Relaxed structures from a DFT study of Ge on Ga's site at the As core of the perfect 60° dislocation in GaAs (F-43m)

They can include metastable forms and reference structures, such as a clean host or a free molecule. Learned potentials proposed many of the starting structures, and made any amorphous part.

The defect in the dipole's cell (As288Ga287Ge, charge +1), relaxed in r2SCAN:
576
Lattice="18.9511 -19.7375 -0.8986 22.6495 19.7375 0.508 0 0 16.0337" pbc="T T T"
As 24.824 -0.433 -0.229
As 23.018 -3.708 0.012
Ga 18.351 -2.882 0
Ga 25.324 -2.869 0.014
Ga 23.183 -6.172 0.141
As 16.115 -3.761 0.088
As 20.644 -16.857 0.211
Ga 23.021 -16.021 0.208
As 23.187 -13.556 0.237
As 25.606 -10.273 0.231
Ga 20.928 -9.452 0.223
As 20.876 -6.991 0.164
As 27.959 -6.922 0.206
Ga 16.272 -6.208 0.227
As 30.339 -3.435 0.188
Ga 16.124 -16.035 0.269
As 16.276 -13.58 0.328
Ga 25.549 -12.763 0.253
Ga 18.579 -12.74 0.267
As 18.624 -10.284 0.268
Ga 27.953 -9.441 0.27
Ga 30.301 -5.992 0.272
Ga 14.07 -9.484 0.387
As 14.013 -7.059 0.392
Ga 11.649 -3.045 0.417
As 11.142 -0.641 0.404
As 11.786 -10.288 0.512
Ga 32.88 -2.737 0.494
Ga 9.476 -6.369 0.623
As 7.164 -7.046 0.726
As 9.466 -3.98 0.746
As 40.427 -0.435 0.665
As 33.506 -0.316 0.737
Ga 35.917 0.445 0.693
As 36.463 2.868 0.839
Ga 5.171 -2.86 0.874
Ga 1.197 0.444 1.05
Ga 32.14 3.97 1.009
Ga 34.445 7.042 0.962
As 5.71 -0.441 1.071
Ga 8.122 0.333 1.069
As 8.813 2.742 1.14
As 29.904 3.111 1.144
As 32.132 6.359 1.061
As 11.318 5.99 1.245
Ga 27.566 7.076 1.241
Ga 29.817 10.282 1.165
Ga 11.34 3.437 1.289
Ga 13.653 6.922 1.33
As 13.658 9.442 1.275
As 27.525 9.497 1.258
Ga 16.003 10.271 1.35
Ga 25.333 13.589 1.34
Ga 25.45 3.745 1.413
As 18.411 6.158 1.41
As 25.317 6.19 1.354
Ga 20.719 6.987 1.404
As 20.672 9.446 1.377
Ga 22.977 10.283 1.351
As 23.029 12.739 1.38
As 16.064 12.759 1.354
Ga 18.425 13.557 1.397
As 25.504 16.042 1.419
As 16.27 2.849 1.475
As 23.215 2.862 1.505
Ga 18.576 3.698 1.496
As 18.622 16.021 1.459
Ga 20.996 16.865 1.466
As 14.451 -0.517 1.571
As 21.366 -0.439 1.75
Ga 16.705 0.412 1.656
Ga 23.624 0.423 1.732
As 28.275 -0.358 1.773
As 19.526 -3.716 2.027
Ga 21.802 -2.88 1.986
As 26.606 -3.657 2.062
Ga 14.933 -2.963 2.063
Ga 28.951 -2.771 2.12
Ga 30.271 0.904 2.065
Ga 19.536 -16.02 2.223
Ga 22.037 -12.731 2.242
As 22.093 -10.266 2.23
Ga 24.422 -9.452 2.225
As 17.425 -7.015 2.232
As 24.39 -6.976 2.162
Ga 19.703 -6.173 2.16
Ga 26.717 -6.137 2.186
As 17.201 -16.882 2.26
As 19.709 -13.562 2.264
Ga 15.182 -12.73 2.347
As 29.119 -10.322 2.292
Ga 17.485 -9.463 2.278
As 31.477 -6.888 2.307
As 15.201 -10.294 2.376
Ga 12.872 -6.273 2.415
As 12.747 -3.854 2.406
Ga 10.64 -9.522 2.539
Ga 33.855 -6.122 2.454
As 34.016 -3.637 2.505
As 10.614 -7.122 2.599
Ga 36.453 -2.862 2.57
As 36.971 -0.431 2.688
Ga 39.353 0.422 2.679
Ga 6.072 -6.211 2.755
Ga 8.452 -3.099 2.798
Ga 32.573 0.73 2.785
As 6.153 -3.778 2.856
Ga 35.465 3.79 2.862
As 35.541 6.212 2.944
As 2.275 -0.413 3.045
As 33.174 3.086 2.981
As 9.036 -0.73 3.097
Ga 4.652 0.44 3.077
As 5.203 2.867 3.107
Ga 7.645 3.625 3.142
Ga 30.998 7.116 3.089
As 30.966 9.518 3.147
Ga 28.763 3.905 3.166
As 7.758 6.114 3.161
As 28.72 6.313 3.228
Ga 10.137 6.886 3.232
As 12.669 2.723 3.321
As 24.114 9.457 3.348
Ga 12.488 10.319 3.259
Ga 26.395 10.306 3.278
As 26.425 12.741 3.328
Ga 13.117 0.266 3.448
As 26.6 2.914 3.423
Ga 14.996 3.649 3.433
As 14.882 6.129 3.358
As 21.886 6.162 3.414
Ga 17.212 6.972 3.401
Ga 24.165 7.009 3.362
As 17.182 9.447 3.363
Ga 19.512 10.266 3.381
As 19.573 12.731 3.399
Ga 21.903 13.566 3.394
Ga 24.434 16.891 3.439
As 19.772 2.861 3.525
Ga 22.047 3.707 3.495
As 22.099 16.024 3.459
As 17.893 -0.443 3.716
Ga 20.159 0.414 3.709
Ga 27.046 0.498 3.725
As 24.824 -0.433 3.78
As 23.018 -3.707 4.021
Ga 18.341 -2.88 4.005
Ga 25.325 -2.869 4.023
As 16.103 -3.751 4.096
As 20.645 -16.857 4.219
Ga 23.022 -16.022 4.216
As 23.188 -13.556 4.245
As 25.606 -10.273 4.239
Ga 20.928 -9.452 4.232
As 20.876 -6.99 4.173
As 27.959 -6.922 4.214
Ga 16.269 -6.198 4.234
Ga 23.183 -6.171 4.15
As 30.337 -3.436 4.197
Ga 16.124 -16.035 4.278
As 16.276 -13.58 4.336
Ga 25.551 -12.763 4.26
Ga 18.58 -12.74 4.276
As 18.625 -10.284 4.278
Ga 27.953 -9.441 4.277
Ga 30.301 -5.992 4.28
Ga 14.07 -9.483 4.396
As 14.013 -7.058 4.401
Ga 11.64 -3.021 4.433
As 11.125 -0.648 4.396
As 11.786 -10.288 4.52
Ga 32.877 -2.74 4.503
Ga 9.473 -6.374 4.632
As 7.161 -7.05 4.734
As 40.431 -0.435 4.672
As 33.501 -0.318 4.747
Ga 35.913 0.446 4.703
As 9.468 -3.99 4.755
As 36.462 2.869 4.847
Ga 5.167 -2.857 4.886
Ga 32.14 3.97 5.016
Ga 34.446 7.043 4.97
As 5.709 -0.44 5.083
Ga 8.128 0.338 5.083
Ga 1.201 0.444 5.056
As 8.819 2.748 5.148
As 32.133 6.359 5.069
As 29.904 3.111 5.152
Ga 27.564 7.076 5.25
Ga 29.815 10.279 5.173
Ga 11.347 3.464 5.284
As 11.314 6.008 5.261
Ga 13.652 6.929 5.338
As 13.658 9.448 5.284
As 27.523 9.496 5.266
Ga 25.331 13.589 5.349
Ga 25.449 3.744 5.422
As 18.409 6.156 5.418
As 25.316 6.188 5.362
Ga 20.716 6.986 5.413
As 20.672 9.446 5.386
Ga 16.004 10.274 5.358
Ga 22.976 10.282 5.36
As 23.028 12.739 5.389
As 16.065 12.761 5.363
Ga 18.426 13.558 5.406
As 25.502 16.041 5.428
As 14.446 -0.539 5.544
As 16.256 2.841 5.475
As 23.214 2.861 5.514
Ga 18.561 3.693 5.502
As 18.623 16.022 5.467
Ga 20.998 16.865 5.474
Ga 16.675 0.395 5.675
Ga 23.62 0.423 5.74
As 21.361 -0.439 5.756
As 28.274 -0.356 5.783
As 19.52 -3.714 6.033
Ga 21.797 -2.879 5.994
As 26.606 -3.657 6.072
Ga 14.93 -2.929 6.08
Ga 28.951 -2.769 6.13
Ga 30.269 0.906 6.079
Ga 19.536 -16.02 6.232
As 22.093 -10.266 6.239
Ga 24.423 -9.452 6.234
As 17.422 -7.011 6.239
As 24.389 -6.976 6.171
Ga 19.7 -6.17 6.168
Ga 26.717 -6.138 6.195
As 17.202 -16.881 6.268
As 19.71 -13.561 6.273
Ga 22.038 -12.731 6.25
As 29.118 -10.315 6.302
Ga 17.483 -9.459 6.286
As 31.477 -6.886 6.316
Ga 15.182 -12.729 6.355
As 15.2 -10.294 6.385
Ga 12.869 -6.268 6.423
As 12.75 -3.853 6.41
Ga 10.639 -9.523 6.548
Ga 33.855 -6.121 6.463
As 34.016 -3.637 6.514
As 10.613 -7.124 6.608
Ga 36.454 -2.861 6.578
As 36.973 -0.431 6.694
Ga 39.356 0.423 6.685
Ga 6.073 -6.209 6.763
Ga 8.457 -3.096 6.802
Ga 32.573 0.732 6.796
As 6.156 -3.777 6.864
Ga 35.465 3.79 6.872
As 33.173 3.087 6.99
As 35.541 6.212 6.953
As 9.046 -0.727 7.106
As 2.272 -0.414 7.055
Ga 4.648 0.439 7.086
As 5.202 2.866 7.116
Ga 7.645 3.625 7.145
Ga 30.997 7.115 7.097
Ga 28.764 3.904 7.174
As 7.758 6.115 7.17
As 28.719 6.311 7.236
Ga 10.134 6.898 7.242
As 30.965 9.517 7.155
As 12.667 2.712 7.315
Ga 12.488 10.322 7.268
Ga 26.395 10.306 7.287
As 26.425 12.741 7.336
Ga 13.137 0.243 7.424
As 26.6 2.914 7.432
Ga 14.987 3.646 7.432
As 14.88 6.128 7.364
As 21.885 6.161 7.422
Ga 17.21 6.971 7.408
Ga 24.165 7.008 7.37
As 17.181 9.446 7.371
As 24.114 9.457 7.357
Ga 19.511 10.266 7.39
As 19.573 12.731 7.407
Ga 21.902 13.565 7.403
Ga 24.432 16.891 7.449
As 19.768 2.861 7.53
Ga 22.043 3.707 7.502
As 22.097 16.024 7.469
As 17.896 -0.442 7.726
Ga 20.159 0.415 7.72
Ga 27.042 0.498 7.734
As 24.82 -0.433 7.788
As 23.014 -3.707 8.029
Ga 18.337 -2.877 8.015
Ga 25.321 -2.87 8.031
As 16.101 -3.75 8.102
As 20.644 -16.858 8.228
Ga 23.021 -16.022 8.223
As 25.607 -10.273 8.248
Ga 20.927 -9.45 8.24
As 20.873 -6.989 8.181
As 27.959 -6.922 8.225
Ga 16.267 -6.193 8.242
Ga 23.181 -6.171 8.159
As 30.339 -3.435 8.206
Ga 16.124 -16.034 8.286
As 16.276 -13.579 8.345
As 23.188 -13.556 8.254
Ga 25.55 -12.762 8.268
Ga 18.579 -12.738 8.284
As 18.623 -10.281 8.286
Ga 27.953 -9.441 8.289
Ga 30.301 -5.992 8.29
Ga 14.069 -9.482 8.404
As 14.013 -7.058 8.408
Ga 11.642 -3.018 8.432
As 11.139 -0.642 8.4
As 11.786 -10.289 8.529
Ga 32.881 -2.736 8.511
Ga 9.473 -6.372 8.639
As 7.161 -7.05 8.742
As 40.427 -0.435 8.681
Ga 35.918 0.445 8.71
As 9.47 -3.987 8.761
As 33.507 -0.316 8.754
Ga 5.167 -2.857 8.893
As 36.463 2.869 8.855
Ga 32.14 3.97 9.026
Ga 34.445 7.043 8.978
As 5.709 -0.44 9.092
Ga 8.129 0.335 9.085
Ga 1.197 0.444 9.065
As 32.132 6.359 9.078
As 8.817 2.747 9.153
As 29.904 3.11 9.161
Ga 29.815 10.279 9.181
Ga 11.342 3.465 9.268
As 11.313 6.009 9.265
Ga 13.651 6.928 9.343
Ga 27.564 7.075 9.257
As 13.658 9.447 9.293
As 27.523 9.495 9.275
Ga 25.448 3.744 9.429
As 18.408 6.155 9.425
As 25.315 6.188 9.371
Ga 20.715 6.985 9.421
As 20.671 9.445 9.394
Ga 16.004 10.273 9.366
Ga 22.976 10.282 9.368
As 23.028 12.738 9.398
As 16.065 12.761 9.372
Ga 18.426 13.558 9.414
Ga 25.331 13.588 9.357
As 25.502 16.041 9.437
As 16.254 2.84 9.477
As 23.213 2.861 9.521
Ga 18.559 3.692 9.508
As 18.622 16.022 9.476
Ga 20.997 16.865 9.483
As 14.445 -0.542 9.56
Ga 16.674 0.395 9.681
Ga 23.618 0.422 9.749
As 21.359 -0.439 9.768
As 28.275 -0.359 9.789
As 19.518 -3.714 10.042
Ga 21.796 -2.879 10.004
As 26.605 -3.657 10.079
Ga 14.931 -2.928 10.086
Ga 28.95 -2.772 10.137
Ga 30.271 0.903 10.081
Ga 19.536 -16.02 10.24
As 22.092 -10.266 10.247
Ga 24.422 -9.452 10.242
As 17.419 -7.007 10.249
As 24.389 -6.976 10.178
Ga 19.698 -6.17 10.178
Ga 26.717 -6.138 10.203
As 17.201 -16.881 10.277
As 19.709 -13.561 10.28
Ga 22.037 -12.731 10.258
As 29.119 -10.323 10.314
Ga 17.482 -9.456 10.296
As 31.477 -6.889 10.325
Ga 15.182 -12.728 10.364
As 15.199 -10.293 10.394
Ga 12.869 -6.27 10.428
As 12.752 -3.856 10.411
Ga 33.855 -6.122 10.471
As 34.016 -3.637 10.523
Ga 10.639 -9.524 10.556
As 10.613 -7.125 10.614
Ga 36.453 -2.862 10.587
As 36.971 -0.431 10.705
Ga 39.353 0.422 10.695
Ga 6.073 -6.21 10.77
Ga 8.457 -3.098 10.807
Ga 32.573 0.73 10.802
As 6.156 -3.777 10.871
Ga 35.464 3.79 10.879
As 33.174 3.086 10.998
As 35.541 6.213 10.961
As 9.043 -0.729 11.116
As 2.27 -0.414 11.063
Ga 4.645 0.44 11.09
As 5.201 2.866 11.124
Ga 7.643 3.627 11.147
Ga 30.998 7.115 11.106
Ga 28.762 3.904 11.183
As 7.757 6.114 11.179
As 28.719 6.311 11.244
As 30.965 9.517 11.163
As 12.663 2.723 11.308
Ga 10.137 6.884 11.252
Ga 12.487 10.318 11.277
Ga 26.395 10.305 11.295
As 26.425 12.741 11.344
Ga 13.094 0.263 11.394
As 26.599 2.913 11.439
Ga 14.992 3.644 11.435
As 14.88 6.125 11.371
As 21.885 6.16 11.43
Ga 17.211 6.969 11.415
Ga 24.164 7.008 11.379
As 17.181 9.445 11.379
As 24.114 9.456 11.365
Ga 19.511 10.265 11.398
As 19.572 12.73 11.416
Ga 21.902 13.565 11.412
As 19.769 2.859 11.536
Ga 22.045 3.705 11.509
As 22.097 16.023 11.477
Ga 24.432 16.89 11.457
As 17.888 -0.445 11.736
Ga 20.156 0.414 11.732
Ga 27.045 0.498 11.741
As 24.824 -0.433 11.796
As 23.017 -3.707 12.036
Ga 18.339 -2.879 12.025
Ga 25.324 -2.87 12.039
As 16.097 -3.743 12.114
As 20.645 -16.857 12.236
Ga 23.021 -16.021 12.232
Ga 20.927 -9.451 12.249
As 20.875 -6.99 12.189
As 27.959 -6.922 12.232
Ga 23.182 -6.171 12.167
As 30.337 -3.436 12.214
Ga 16.124 -16.035 12.294
As 23.187 -13.556 12.262
Ga 25.549 -12.763 12.277
Ga 18.579 -12.739 12.292
As 18.624 -10.283 12.293
As 25.606 -10.274 12.257
Ga 27.952 -9.441 12.297
Ga 16.264 -6.191 12.254
Ga 30.3 -5.993 12.298
As 16.276 -13.58 12.353
Ga 14.069 -9.481 12.413
As 14.01 -7.056 12.418
Ga 11.645 -3.023 12.428
As 11.133 -0.648 12.409
As 11.785 -10.288 12.538
Ga 32.877 -2.74 12.52
Ga 9.474 -6.375 12.645
As 7.162 -7.05 12.75
As 40.428 -0.436 12.69
Ga 35.913 0.446 12.72
As 9.475 -3.99 12.765
As 33.501 -0.318 12.764
Ga 5.166 -2.86 12.9
As 36.462 2.869 12.864
Ga 32.14 3.97 13.033
Ga 34.446 7.043 12.987
As 5.699 -0.441 13.101
Ga 8.111 0.336 13.084
Ga 1.198 0.444 13.073
As 32.133 6.359 13.086
As 8.806 2.742 13.162
As 29.904 3.111 13.169
Ga 29.815 10.279 13.189
Ga 11.328 3.43 13.264
As 11.317 5.986 13.284
Ga 27.565 7.076 13.266
As 13.657 9.44 13.302
As 27.524 9.496 13.283
Ga 25.449 3.744 13.438
As 18.408 6.153 13.433
As 25.316 6.188 13.379
Ga 13.652 6.919 13.352
Ga 20.716 6.984 13.429
As 20.671 9.444 13.402
Ga 16.003 10.27 13.375
Ga 22.976 10.281 13.377
As 23.028 12.738 13.406
As 16.064 12.758 13.38
Ga 18.425 13.556 13.423
Ga 25.332 13.588 13.366
As 25.501 16.04 13.446
As 16.262 2.836 13.482
As 23.214 2.861 13.529
Ga 18.569 3.69 13.516
As 18.622 16.021 13.484
Ga 20.996 16.864 13.491
As 14.436 -0.546 13.569
Ga 16.688 0.396 13.703
As 21.365 -0.44 13.773
As 28.275 -0.356 13.799
Ga 23.623 0.423 13.757
As 19.523 -3.716 14.048
Ga 21.8 -2.881 14.011
As 26.606 -3.657 14.088
Ga 14.935 -2.949 14.116
Ga 28.951 -2.769 14.147
Ga 30.27 0.906 14.094
Ga 19.536 -16.02 14.248
As 24.39 -6.976 14.187
Ga 19.702 -6.172 14.186
Ga 26.717 -6.137 14.211
As 17.201 -16.882 14.285
As 19.709 -13.562 14.289
Ga 22.037 -12.731 14.267
As 22.093 -10.266 14.255
As 29.119 -10.322 14.319
Ga 17.484 -9.461 14.302
Ga 24.422 -9.452 14.25
As 17.423 -7.012 14.253
As 31.477 -6.889 14.333
Ga 15.182 -12.73 14.372
As 15.2 -10.294 14.401
Ga 12.868 -6.272 14.441
As 12.745 -3.853 14.419
Ga 33.855 -6.123 14.479
As 34.016 -3.638 14.53
Ga 10.64 -9.524 14.565
As 10.612 -7.123 14.624
Ga 36.453 -2.862 14.595
As 36.972 -0.432 14.711
Ga 39.354 0.422 14.702
Ga 6.076 -6.207 14.778
Ga 8.468 -3.095 14.808
Ga 32.573 0.732 14.812
As 6.164 -3.773 14.877
Ga 35.464 3.789 14.888
As 33.173 3.087 15.007
As 35.541 6.212 14.97
As 9.053 -0.719 15.113
As 2.269 -0.413 15.073
Ga 4.643 0.441 15.102
As 5.201 2.867 15.133
Ga 30.998 7.115 15.114
Ga 7.644 3.627 15.165
Ga 28.764 3.905 15.191
As 7.756 6.114 15.188
As 30.966 9.517 15.171
As 12.693 2.7 15.344
As 28.72 6.312 15.253
Ga 10.135 6.887 15.259
Ga 12.487 10.318 15.284
Ga 26.397 10.307 15.304
As 26.6 2.915 15.448
As 14.879 6.117 15.382
As 21.887 6.162 15.438
Ga 17.212 6.965 15.424
Ga 24.166 7.009 15.387
As 17.18 9.441 15.388
As 24.116 9.458 15.373
Ga 19.511 10.263 15.406
As 19.572 12.729 15.424
As 26.428 12.744 15.353
Ga 21.901 13.564 15.42
Ge 13.181 0.233 15.503
As 19.773 2.861 15.547
Ga 15.034 3.637 15.456
Ga 22.048 3.707 15.518
As 22.097 16.023 15.486
Ga 24.431 16.89 15.465
As 17.907 -0.446 15.741
Ga 20.171 0.416 15.737
Ga 27.045 0.499 15.751
